- oxygen interstitial in low-density a-InGaZnO$_4$ with a density of 4.75 g cm⁻³, at a site where it rests at charge 0 as a peroxide ion, with O bonded to Ga at 1.90 Å, Ga at 1.95 Å, and O bonded to Zn at 2.07 Å, In at 2.33 Å, Fermi level at the conduction band minimum, against ½O2: DFT-HSE06 (remark: a learned potential made the glass; not checked against measurements, and a related check on crystals missed; a single hole may be bound too weakly; one site in one model) formation energy (charge -1) 0.13 eV